Crystal; Space group; System; Method; Remark; Result; expt.
GeZr2; P4/nmm; -; HSE12s; -; density of states within about 0.2 eV of the Fermi energy 0.553 states/eV per atom; -
Ba2LaO6Ru; R-3; +1.6% uniaxial strain along [1-100], other dimensions held; HSE06; -; "average nearest-neighbour interatomic distance 2.164 Å; shortest O–X distance (X in the first shell) 1.954 Å; longest O–X distance (X = first-shell neighbor) 1.962 Å"; -
As3GeTi2; P-4m2; -; PET-MAD-S 1.6 (machine-learned potential); -; mean atomic volume 17 A^3/atom; -
YAu4Ga; Cmmm; -; PBEsol; -; Debye characteristic temperature from elastic data 194.6 K; -
SiGe; I-4m2; -; PET-MAD-S 1.6 (machine-learned potential); -; mean atomic volume 17 A^3/atom; -
ordered chalcopyrite P2SnZn; -; -2% biaxial strain in the (001) plane; r2SCAN; -; mean atomic volume 22 A^3/atom; -
S; I4/mmm; at 1 GPa; LDA; -; "density of states within about 0.2 eV of the Fermi energy 0.319 states/eV per atom; mean Fermi velocity ⟨vF⟩ 8.960 10⁵ m/s"; -
Cd3MgS2Se2; Cmmm; -0.5% uniaxial strain along [010]; M06; -; computed minimum direct band gap 1.182 eV; -
CuMgRbTe2; I-4m2; -; TM; -; electron effective mass 0.19 m₀; -
RbNaAg2Se2; C2/m; -; PBEsol; -; "mean high-frequency relative permittivity 4.555; direction-averaged n(0) 2.134"; -
AlO3Sn; P-31m; -; r2SCAN; -; "a-axis length 4.971 Å; c-axis length 6.459 Å; theoretical density 4.654 g/cc; average nearest-neighbour interatomic distance 1.912 Å"; -
MgY; Pm-3m; on the lattice of MgLa; MACE-MPA-0 (machine-learned potential); -; "isotropic shear modulus μ (Hill approximation) 22.06 GPa; VRH Young's modulus 52.47 GPa; elastic modulus C11 45.13 GPa; elastic modulus C12 19.62 GPa; elastic modulus C44 31.84 GPa; VRH Poisson's ratio 0.189"; unstrained MgY (Pm-3m): shear modulus = 26.8 GPa (Voigt average from measured stiffnesses), C11 = 53.3 GPa, C12 = 36.4 GPa, C44 = 39 GPa
MnRu; Imma; -; PBEsol+SOC; -; "density of states within about 0.2 eV of the Fermi energy 1.042 states/eV per atom; maximum atom-resolved spin moment 3.117 μ_B; largest absolute orbital contribution to an atom's magnetic moment 0.033 μ_B"; -
Co6Hf2Sc3Ta; Cmmm; -; SevenNet-l3i5 (machine-learned potential); -; "isotropic shear modulus μ (Hill approximation) 33.05 GPa; VRH Young's modulus 91.54 GPa; VRH Poisson's ratio 0.385; vL (polycrystal) 4.404 km s⁻¹; polycrystalline shear wave velocity 1.906 km s⁻¹; Debye characteristic temperature from elastic data 256.5 K"; -
C4H6O2; P2_1/c; at 1.5 GPa; HSE06+D3; -; computed band gap Eg 6.8 eV; -
C2Ge3Pb; P3m1; on the lattice of SnGe3C2; PBEsol; -; density of states within about 0.2 eV of the Fermi energy 0.177 states/eV per atom; -
Ca2HgO2I2; C2/m; -; r2SCAN; doubtful; hole effective mass (harmonic mean over directions) 0.637 m₀; -
OSn; Pmn2_1; +4.5% shear strain between [100] and [001]; HSE06+D3(BJ); -; electron effective mass 0.34 m₀; -
Ag2CuIn2; I4mm; -; r2SCAN; -; mean atomic volume 19 A^3/atom; -
Al5Ir3Pt2; P4/mmm; +1% biaxial strain in the (001) plane; HSE06; -; computed band gap Eg 0.0 eV; -
Cd4Y; Pmma; -; LDA; -; density of states within about 0.2 eV of the Fermi energy 0.481 states/eV per atom; -
AmAs; R-3m; -; PBEsol; not the ground state; "theoretical density 10.75 g/cc; average nearest-neighbour interatomic distance 2.907 Å; a-axis length 4.113 Å; c-axis length 10.06 Å; average distance from the As site to its 6 nearest neighbors 2.907 Å"; -
Hg5Sn3; P4/mmm; -; r²SCAN-L; -; computed band gap Eg 0.0 eV; -
Hg2PbSeTe2; P3m1; at 2 GPa; r2SCAN; -; mean atomic volume 35 A^3/atom; -
Al4Cu2NbW; C222; P-4m2 order; r²SCAN+SOC; -; density of states within about 0.4 eV of the Fermi energy 0.570 states/eV per atom; -
h-BN-type OZn; P6_3/mmc; -; PBEsol; -; hole effective mass (harmonic mean over directions) 1.075 m₀; OZn (P63mc): hole mass = 0.59 m_e (overall value)
FK3O4W; P-43m; -; HSE06; -; "theoretical density 3.454 g/cc; average nearest-neighbour interatomic distance 2.229 Å; a-axis length 5.695 Å"; -
Ge4Hf3Pd4Zr; Cm; -1% uniaxial strain along [100]; HSE06; -; computed band gap Eg 0.0 eV; -
AsIn4PSb2; P-4m2; -; r2SCAN; -; mean atomic volume 31 A^3/atom; -
B4CrCuNb4; P4/m; -; SCAN+rVV10; doubtful: it includes the strain energy of another functional's geometry; ΔHf -0.6 eV/atom; -
Mn2Ni2PdPt; P4/mmm; at 6 GPa; PBEsol; -; total magnetic moment per atom 1.5 μB per atom; -
Zr2WSi2; P4/mbm; -; r²SCAN+SOC; -; ΔHf -0.8 eV/atom; -